Computed values

Compound	Space group	Case	lab value	Functional	Remark	Result
PbSiC2	Pmm2, #25	under 1 GPa	-	rev-vdW-DF2	-	lattice constant a 2.679 Å; lattice constant b 3.132 Å; lattice parameter c 7.379 Å; ρ 6.954 g/cc; mean nearest-neighbor separation 1.899 Å; shortest C–neighbor distance in the first coordination shell 1.506 Å
Co4HfZrSi4	C2/m	+1.5% biaxial strain in the (100) plane	-	GGA-PBE	-	calculated bandgap energy 0.00 eV
Cs2TiPAs	Immm, #71	lattice fixed to that of Cs2ZrPAs	-	GGA-PBE	-	mean nearest-neighbor separation 2.977 Å; average distance from the Ti site to its 4 nearest neighbors 2.626 Å
trigonal GST-147	-	shear strain of +2.25% between the [11-20] and [0001] directions	GeSb4Te7 (amorphous): optical gap = 0.5 eV (film, optical transmission)	HSE06@PBE	doubtful: the step to a band edge, which was taken from another method's bands, may not hold here	calculated bandgap energy 0.24 eV
MoSSe	-	sheet	-	GGA-PBEsol	doubtful	ionization potential (IP) 6.05 eV
Ti6BSi2	P-62m	+1.6% biaxial strain in the (0001) plane, other dimensions held	-	GGA-PBE	-	DOS near E_F (about ±0.2 eV) 0.657 states/eV per atom; strain energy 8.170 meV per atom; half-trace of the in-plane stress tensor (compression negative) 5.493 GPa
AlBN2	P-6m2, #187	-	-	SCAN	-	calculated direct band gap 2.881 eV
SnZnO2	P4mm, #99	under 0.5 GPa	-	r2SCAN+D3(BJ)	-	volume change -1.611 %